ωB97X-D3(BJ) gives the gas-phase insertion BBr3 + SiCl2 → BBr2SiBrCl2 a partial charge on the product's boron atom (Hirshfeld scheme) of 0.01 e and a partial charge on the product's silicon atom (Hirshfeld scheme) of 0.24 e.